Calculated properties

According to r2SCAN+rVV10, hexagonal AcN (actinium nitride) (#186) has a largest longitudinal piezoelectric stress coefficient of 1.56 C/m², a largest longitudinal piezoelectric strain coefficient of 67.1 pC/N, a largest longitudinal piezoelectric voltage coefficient of 258.4 mV m/N, a largest piezoelectric shear coefficient of 72.0 pC/N, a hydrostatic piezoelectric coefficient of 16.3 pC/N and a largest coupling of a longitudinal thickness vibration of 17.9 %.
At the r²SCAN level, wurtzite LiBr shows a largest longitudinal piezoelectric stress coefficient of 0.29 C/m², a largest longitudinal piezoelectric strain coefficient of 16.3 pC/N, a largest longitudinal piezoelectric voltage coefficient of 327.2 mV m/N, a largest piezoelectric shear coefficient of 22.0 pC/N, a hydrostatic piezoelectric coefficient of 0.3 pC/N and a largest coupling of a longitudinal thickness vibration of 5.5 %.